Computed values

At the DFT-HSE06 level, free-standing 2H-MoSe2 monolayer with an adsorbed Zr atom (remark: the same atoms are lower as another defect; such sites, shapes and spins missed their lab check) shows an elevation of the zirconium atom above the sheet's outer plane of atoms with charge +1 of 1.71 Å, a QB(Zr) at q = +1 of 1.21 e, a net spin polarization N_↑ − N_↓ in the 0 charge state of 4 μ_B, a shortest Zr–Se bond length, charge state 0 of 2.56 Å, an elevation of the zirconium atom above the sheet's outer plane of atoms with charge 0 of 1.66 Å and a QB(Zr) at q = 0 of 1.13 e.